{"compound": "PH3 adsorbed at the bare TiN(111) surface terminated by Ti atoms", "system": "non-dissociative adsorption, θ = 1.08 nm⁻²", "method": "RPBE", "remark": "the same calculation in r2SCAN+rVV10 missed its lab check; the slab's magnetism is unchecked; at best metastable, as a reacted form is lower in r2SCAN+rVV10", "adsorption energy E_ads (negative = exothermic) [eV]": -0.71}
{"compound": "F-covered monoclinic HfO2(-111), 18.3 F atoms/nm²", "system": "ligand transfer F* + SOCl2 → Cl* + SOFCl, which hands Cl to a top Hf atom (originally bonded to 5 F and 3 O), 1.31 nm^2 surface supercell", "method": "rev-vdW-DF2//r2SCAN+rVV10", "remark": "not checked against measurements; other bonds change too; the starting site has a lower form; the surface is metastable, as it has a lower form", "overall reaction energy, separated reactants to separated products [eV]": 0.44, "energy change from the separated reactants to the products as adsorbed, desorption not included [eV]": 0.22, "desorption energy of the gaseous reaction product [eV]": 0.22}
{"compound": "a-InGaZnO4 at a low density of 5.53 g/cm³", "system": "Ga atom (neighbours O at 1.78, 1.89 and 1.90 Å; H at 1.58 Å; nearest metal Zn at 3.07 Å; 1.58 Å from the defect) at an O vacancy holding one H (charge -1; as H on metal; the missing O was bonded to 1 In, 2 Ga and 1 Zn; nearest metals Ga at 1.8 Å, In at 2.5 Å, Ga at 2.5 Å, Zn at 2.7 Å and Zn at 2.9 Å)", "method": "HSE06 ΔSCF on r2SCAN geometries", "remark": "not checked against measurements; a learned potential made the glass; it may ionize in a larger cell; metals trap two of the electrons, and in HSE06 such forms are almost never as stable as charge +1; includes a lasting rearrangement of the glass; without the cell's charged background, about 0.2 eV higher per unit of positive charge", "Ga 2p chemical shift in binding energy, referenced to the average of all Ga sites in the defect-free film [eV]": -0.37}
{"compound": "a single Ge adatom on bare Ge(100), with buckled dimers (p(2×2))", "method": "transition-state theory on PBEsol", "remark": "the same calculation in r2SCAN+rVV10 missed its lab check on barriers; the prefactor is assumed, and may be tenfold off", "per-path rate constant for hopping in the direction with the second-lowest barrier at 25 °C [s⁻¹]": 0.00013, "per-path rate constant for hopping in the direction with the second-lowest barrier at 100 °C [s⁻¹]": 0.37, "per-path rate constant for hopping in the direction with the second-lowest barrier at 250 °C [s⁻¹]": 3500, "per-path rate constant for hopping in the direction with the second-lowest barrier at 400 °C [s⁻¹]": 580000}
{"compound": "a-SiO2 (4.1 OH/nm²)", "system": "reaction O-H* + TiCl4 → O-TiCl3* + HCl at a full inhibitor layer of acetic acid (bound by AcOH + OH* → C2H3O2* + H2O; 3.4 per nm²), simulation cell cross-section 1.45 nm²", "method": "HSE06-D3(BJ)//r2SCAN+rVV10", "remark": "not checked against measurements; one patch of a glass that a learned potential made; the slab has a lower form", "transition-state energy relative to the separated reactants [eV]": 0.65, "activation barrier relative to the adsorbed state [eV]": 1.52, "reaction energy before product desorption, relative to the separated reactants [eV]": -0.05, "overall reaction energy, separated reactants to separated products [eV]": 0.11}
{"compound": "interstitial H atom in the vicinity of the a-ZrO2/a-Al2O3 interface", "system": "z = 5.8 Å into a-ZrO2 (z = 0 at interface 2), nearest bonded atoms 1 O at q = +1 and 2 Zr at q = -1, εF = ε_VBM of a-ZrO2, μ set by molecular H2", "method": "HSE", "remark": "one site in one model; the H stays a proton, with its electrons on the stack's own atoms; not checked against measurements", "formation energy (q = 0) [eV]": 0.96}
{"compound": "TiI3(a) → TiI2(a) + I(a) on Ti5Si3(0001)-Si/Ti", "method": "harmonic transition-state theory on optB88-vdW//rev-vdW-DF2", "remark": "the same calculation in rev-vdW-DF2 missed its lab check on barriers; the program warned about an electronic state; the saddle is mainly another motion than the bond's breaking", "300 °C reverse rate constant per site at unit coverages, log10(k/s⁻¹)": 7.5}
{"compound": "gas-phase reaction SeH(NHtBu) → Se + tBuNH2", "method": "ωB97M(2)//PBE0-D3(BJ)", "remark": "not checked against measurements", "reaction enthalpy at 298 K [kJ mol⁻¹]": 120.8}
{"compound": "HfZrO4", "space_group": "Pc", "system": "Rh on Hf's site, polar orthorhombic phase, Hf and Zr in alternate (001) planes, charge -1, atom: Hf with 7 O at 2.02 to 2.29 Å, 3.8 Å from the defect", "method": "HSE06 ΔSCF on r2SCAN geometries", "remark": "such values missed their lab check, which had only other elements; the frozen core may make Hf's shifts 10 to 20% too large", "Hf 4f XPS chemical shift relative to the defect-free host [eV]": -0.39}
{"compound": "Si(100)-(2×1), with one NH2 and one H on each dimer, and every NH2 on the same side of the row", "system": "surface Si atom (bonded to N and 2 Si, and to O of the adsorbate; 1.5 Å below the adsorbate-free surface's top heavy atom) beside reacted H2O2 (split into H2O (with no bond to the surface) and O (on Si)), coverage 0.85 per nm²", "method": "r2SCAN on r2SCAN+rVV10 geometries", "remark": "other products may be lower", "net Bader charge of the silicon atom in the ground state [e]": 1.72, "final-state Bader charge of Si, including the core-hole charge [e]": 0.86}
{"compound": "manganese–selenium neutral-atom pair in isolation", "system": "lowest state found, referenced to the free atoms", "method": "scalar-relativistic ωB97M-V", "remark": "not checked against measurements", "interaction energy ΔE_int at 0.6 Å [eV]": 770.3, "interaction energy ΔE_int at 0.7 Å [eV]": 463.2, "interaction energy ΔE_int at 0.8 Å [eV]": 283.3, "interaction energy ΔE_int at 0.9 Å [eV]": 173.8, "interaction energy ΔE_int at 1 Å [eV]": 107.8, "interaction energy ΔE_int at 1.1 Å [eV]": 68.24}
{"compound": "arsenic dangling bond (backed by two gallium atoms and one indium atom) with added hydrogen near the interface of In0.5Ga0.5As(110) with Al2O3", "system": "1.0 Å into In0.5Ga0.5As from interface 2, bottom In0.5Ga0.5As (110) face / Al2O3", "method": "r²SCAN", "remark": "one site in one model; a lower structure may be missing; not checked against measurements", "E_pass (vs. H2 molecules, EF at In0.5Ga0.5As midgap, exothermic if negative) [eV]": 0.17}
{"compound": "aqueous SiH(GeH3)2-GeH3 + HF2⁻ reaction (Si–Ge cleavage, SiGe cluster model)", "system": "3 extra explicit H2O, [etchant] = 1 M, associative pathway", "method": "PBE0-D3(BJ)/SMD//B3LYP-D4", "remark": "this method missed its lab check; the change with temperature is unreliable; rough, as its top isn't a saddle; ωB97M-V's barriers for Ge and SiGe are far above those from measured etch rates", "log10 of the reaction rate per bond in 1/s from the Eyring equation at 80 °C with 1 M etchant": -4.0}
{"compound": "amorphous indium zinc oxide with an atomic In:Zn ratio of 1:3", "system": "O atom (bonded to 1 In and 3 Zn; 2.71 Å from the defect) at an O vacancy holding two H (charge +2; as one H on metal and a hydroxyl; the missing O was bonded to 2 In and 2 Zn; nearest metals Zn at 1.8 Å, Zn at 2.3 Å, In at 2.5 Å, In at 2.6 Å and Zn at 2.8 Å)", "method": "r²SCAN", "remark": "such values missed their lab check; a learned potential made the glass; the sign means little, as η is near 1", "¹⁷O quadrupolar coupling constant C_Q [MHz]": 2.33, "asymmetry parameter η of the electric field gradient tensor": 0.93}
{"compound": "the gas-phase dissociation AlH2(SMe) → AlH2 + SMe", "method": "B2GP-PLYP-D3(BJ)//ωB97X-D3(BJ)", "remark": "not checked against measurements", "bond dissociation energy at 0 K [eV]": 3.85}
{"compound": "bixbyite In2O3", "space_group": "Ia-3", "system": "F on O's site next to interstitial F, charge +1, spin 1/2, about C1 symmetry, nucleus: In with 6 O at 2.11 to 2.21 Å, 4.52 Å from the atom with the most spin", "method": "DD-PBE0 on HSE06 geometries", "remark": "the isotropic part lacks core polarization", "isotropic part of the ¹¹⁵In hyperfine interaction [MHz]": -187, "axial component of the ¹¹⁵In hyperfine tensor, (A∥ − a_iso)/2 [MHz]": 5.95}